First-principles data

compound; case; functional; remark; initial-state O 1s core-level binding energy shift relative to the O average in the defect-free film [eV]; change in the atom's initial-state O 1s binding energy on introducing the defect [eV]
a-InGaZnO₄ obtained at a quenching rate of 3 K ps⁻¹; "O atom (bonded to 2 In, 1 Ga and 1 Zn; 2.53 Å from the defect) at an O vacancy holding one H (charge -1; as H on metal; the missing O was bonded to 2 Ga and 1 Zn; nearest metals Ga at 1.6 Å, Zn at 1.7 Å, Ga at 2.1 Å, Ga at 3.1 Å and Zn at 3.5 Å)"; r2SCAN; "not checked against measurements; a learned potential made the glass; it may ionize in a larger cell; metals trap two of the electrons, and in HSE06 such forms are almost never as stable as charge +1; without the cell's charged background, about 0.2 eV higher per unit of positive charge; with the core hole its sign may differ"; 0.18; -0.30